oxygen incorporated interstitially at the asymmetric Σ75 (3 4̄ 0)/(2 1̄1 10) interface between CsCl-type RuAl grains misoriented by 52.2°, site ranked 90 of 127 from the most stable by a learned potential, 0.75 solute atoms per nm²
functional: PBEsol + Landauer transport
remark: the same calculation in r2SCAN missed its lab check on pure metals' clean boundaries
increase in resistance-area product over the clean boundary: 0.233 fΩ m²
area-normalized resistance: 1.51 fΩ m²
mean electron reflectance with the (3 4̄ 0) grain as the incident side: 67.3 %
mean electron reflectance with the (2 1̄1 10) grain as the incident side: 67.4 %
area-normalized Landauer conductance: 0.4454 ×10¹⁵ S/m²